Simulation summary

## HfZr₃CN₃ [Amm2], neutral antisite N on the C sublattice, vs. pure elements, 32 atoms/cell
SevenNet-0 (machine-learned potential) results
formation energy: -1.37 eV

## Li₃Ag [Fm3̄m], neutral vacant Li site (next to 8 Li), supercell of 32 atoms, under silver-rich conditions
optB88-vdW results
remark: doubtful: it includes the strain energy of another functional's geometry
formation energy: 0.08 eV

## GaAl₂NAs₂ [Imm2], neutral antisite Al on the Ga sublattice, vs. pure elements, 30 atoms/cell
SCAN results
remark: doubtful: it includes the strain energy of another functional's geometry
formation energy: -1.06 eV

## PdNiSi2 [P21/m], neutral Pd interstitial, 32-atom cell, from the pure elements
DFT (PBE) results
formation energy: 0.28 eV

## Li₄Cd₂SiGeO₈ [Pm], neutral vacant O site (site 4 of 6), vs. pure elements, 32 atoms/cell
MACE-MPA-0+D3(BJ) (machine-learned potential) results
formation energy: 4.20 eV

## ordered Ge₀.₆₂₅Si₀.₃₇₅ [R3m], neutral vacant Si site (site 2 of 3), supercell of 32 atoms, under silicon-rich conditions
PET-OMat-S (machine-learned potential) results
formation energy: 2.37 eV

## CdHgPI [Pmm2], neutral vacant I site, vs. pure elements, 32 atoms/cell
DFT (PBEsol) results
formation energy: 2.77 eV

## ordered Si₀.₅Ge₀.₅ [Cm], neutral vacant Si site (site 4 of 5), supercell of 30 atoms, under germanium-rich conditions
r2SCAN meta-GGA results
remark: doubtful: it includes the strain energy of another functional's geometry
formation energy: 3.45 eV

## Ca₂MgCdN₂I₂ [Cmm2], neutral antisite Mg on the Cd sublattice, vs. pure elements, 32 atoms/cell
r2SCAN meta-GGA results
remark: doubtful: it includes the strain energy of another functional's geometry
formation energy: -1.40 eV

## beta-tin nitride, neutral N interstitial, supercell of 28 atoms, under tin-rich conditions
PBE+D3(BJ) results
remark: doubtful: it includes the strain energy of another functional's geometry
formation energy: 0.41 eV

## skutterudite iron triantimonide, neutral antisite Fe on the Sb sublattice, supercell of 32 atoms, under iron-rich conditions
PET-OMat-S (machine-learned potential) results
formation energy: 2.35 eV

## TaVC₂ [P4/mmm], neutral vacant vanadium site, vs. pure elements, 32 atoms/cell
PET-OMat-S (machine-learned potential) results
formation energy: 3.40 eV

## hexagonal lanthanum oxide, neutral vacant O site (4-fold site), supercell of 30 atoms, under oxygen-rich conditions
MACE-MPA-0 (machine-learned potential) results
formation energy: 6.01 eV

## InAlNSb [P3m1], neutral interstitial H, vs. pure elements, 36 atoms/cell
PET-OMat-S (machine-learned potential) results
formation energy: -0.24 eV

## ordered PbS₀.₅Se₀.₅ [R3̄m], neutral vacant Se site, vs. pure elements, 52 atoms/cell
SevenNet-l3i5 (machine-learned potential) results
formation energy: 1.57 eV

## galena (lead sulfide), neutral antisite S on the Pb sublattice, supercell of 32 atoms, under lead-rich conditions
MACE-MPA-0 (machine-learned potential) results
formation energy: 3.74 eV

## TiP₂S₆ [Fdd2], neutral vacant S site (site 2 of 3), vs. pure elements, 36 atoms/cell
MACE-MPA-0+D3(BJ) (machine-learned potential) results
formation energy: 1.65 eV

## beta-gallium(II) sulfide, neutral antisite S on the Ga sublattice, supercell of 32 atoms, under sulfur-rich conditions
SevenNet-0 (machine-learned potential) results
remark: doubtful: it includes the strain energy of another functional's geometry
formation energy: 1.44 eV

## GeSi5N8 [Pm], neutral N vacancy (site 5 of 8), 28-atom cell, from the pure elements
DFT-LDA results
remark: doubtful: it includes the strain energy of another functional's geometry
formation energy: 5.21 eV

## Ti₃Al₅ [Pmmm], neutral antisite Ti on the Al sublattice (site 1 of 4), supercell of 32 atoms, under titanium-rich conditions
DFT (PBEsol) results
formation energy: 0.09 eV

## Mg₂Y Laves phase, neutral vacant Y site, supercell of 36 atoms, under yttrium-rich conditions
r²SCAN+rVV10 results
remark: doubtful: it includes the strain energy of another functional's geometry
formation energy: 2.04 eV

## ZrTa₇C₈ [I4/mmm], neutral vacant C site (site 3 of 4), vs. pure elements, 32 atoms/cell
DFT (PBEsol) results
formation energy: 0.72 eV

## CaPbMo₂O₈ [I4̄], neutral interstitial H, vs. pure elements, 24 atoms/cell
r2SCAN meta-GGA results
formation energy: 1.07 eV

## InGa2P3 [I-4m2], neutral In vacancy, 30-atom cell, from the pure elements
DFT (PBEsol) results
formation energy: 3.62 eV

## Na₂Li₂TeSe [R3m], neutral vacant Te site, vs. pure elements, 24 atoms/cell
r2SCAN meta-GGA results
formation energy: 3.83 eV

## Hf3MoC4 [R-3m], neutral C vacancy (next to 3 Hf and 3 Mo), 32-atom cell, from the pure elements
DFT (PBE) results
remark: doubtful: it includes the strain energy of another functional's geometry
formation energy: 0.24 eV

## Mg₂ZnO₃ [P2/m], neutral vacant O site (site 4 of 4), vs. pure elements, 48 atoms/cell
DFT (PBEsol) results
formation energy: 5.73 eV

## LaFe4P12 [Im-3], neutral P-on-Fe antisite, 34-atom cell, from the pure elements
r2SCAN meta-GGA results
remark: doubtful: it includes the strain energy of another functional's geometry
formation energy: 2.14 eV

## ordered Hf₀.₅Ti₀.₅Si₂ [F222], neutral vacant Si site (14-fold site), vs. pure elements, 36 atoms/cell
SevenNet-l3i5 (machine-learned potential) results
formation energy: 1.55 eV

## Ag₅InSnSb [Pmm2], neutral antisite Sb on the In sublattice, vs. pure elements, 32 atoms/cell
PET-MAD-S 1.6 (machine-learned potential) results
formation energy: 0.55 eV

## RuCuAl4 [P4/mmm], neutral Ru-on-Al antisite, 24-atom cell, from the pure elements
DFT (PBEsol) results
formation energy: 0.80 eV

## Hf4SnGeSi2O16 [P-4m2], neutral O interstitial, 24-atom cell, from the pure elements
DFT (PBEsol) results
formation energy: 1.44 eV